AlZr3N in Cmcm, (130) slab | r²SCAN+rVV10 | surface formation energy: 2.03 J/m²